ordered Zr$_{0.5}$Ti$_{0.5}$SiO$_{4}$ (C222, orthorhombic) by PBEsol (remark: without LO-TO splitting) -> highest zone-center phonon 881 cm⁻¹
InAl$_{7}$N$_{5}$AsP$_{2}$ (Pm, monoclinic), -2% uniaxial deformation along [010] by PET-OMAD-S (machine-learned potential) (remark: without LO-TO splitting) -> highest zone-center phonon 741 cm⁻¹